formula; symmetry; system; method; remark; result
Na₂CuSbS₄; Pmm2; -; BEEF-vdW; -; "DOS near EF (about ±0.4 eV) 0.503 states/eV per atom; near-EF spin polarization -27.31 %; maximum local spin moment 0.296 μ_B"
MnPtFe₆; P-6m2; -; MACE-MPA-0 (machine-learned potential); without LO-TO splitting; maximum zone-center phonon frequency (no LO-TO splitting) 223 1/cm
Ba3Mg6Pt3Ag2Au; Fmm2; +3% biaxial strain in the (010) plane; DFT-HSE06; -; calculated band gap 0.00 eV
InGaCuO₄; R3m; -; DFT-HSE06; doubtful: it includes the strain energy of another functional's geometry; ΔEf -1.42 eV atom⁻¹
Nb8CuNi3; C2/m; -; DFT-PBEsol; -; Debye temperature (elastic) 375.8 K
YRhH₆; R-3m; -; PET-OMat-S (machine-learned potential); -; atomic volume 8.3 Å³/atom
RbInAsH; P63mc; -; DFT-r2SCAN; -; "elastic stiffness c13 15.42 GPa; elastic stiffness c33 37.89 GPa; elastic stiffness c44 19.67 GPa; polycrystalline Poisson's ratio ν (Hill average) 0.234; longitudinal sound speed in the polycrystalline material 3.593 km s⁻¹; isotropic aggregate VS 2.116 km s⁻¹"
MnFeF6; R-3; -; DFT-PBEsol; not the ground state; bulk modulus B0 13 GPa
Sr₃ZrTi₂O₉; Cmmm; at 6 GPa; DFT-r2SCAN; -; directionally averaged hole effective mass (harmonic mean) 1.327 m_e
SrRuTeO₆; P312; -1.5% biaxial strain in the (0001) plane; DFT-r2SCAN; -; atomic volume 14.0 Å³/atom
Mg₂RuH₆; Fm-3m; -1% uniaxial strain along [111]; DFT-HSE06; -; calculated band gap 4.57 eV
Ta₂Se₃; P2₁/m; +1% uniaxial strain along [100]; DFT-HSE06; -; atomic volume 20.1 Å³/atom